Calculated properties

trigonal In3Al3PAs5 (P3m1), (0001)-plane biaxial strain: -1.5%
functional: HSE06@PBE
theoretical smallest direct gap: 1.368 eV